DFT results

With r2SCAN+U, we obtain for Li2MnHfO4 (space group I-4m2) a net magnetic moment μ of 0.00 μB per atom.